First-principles data

1. RbPrHP3O10 in P-1: r2SCAN meta-GGA energy spacing of the two uppermost valence bands 0.09 eV